bond scission in AlH(CH3)2* to give AlH(CH3)* and CH3* on the NiAl(110) slab terminated by Al and Ni and precovered with nickel at 22.4 atoms/nm², supercell area of 0.94 nm²
functional: harmonic transition-state theory on r²SCAN+rVV10//rev-vdW-DF2
remark: the same calculation in rev-vdW-DF2 missed its lab check on clean surfaces' barriers; may include the slab's own magnetism; an adsorbed state may be short-lived; the surface itself rearranges; the program warned about an electronic state; the layer rearranges into a lower form than its reference
lg(k_rev/s⁻¹) at 300 °C, site-normalised, unit coverages: 6.8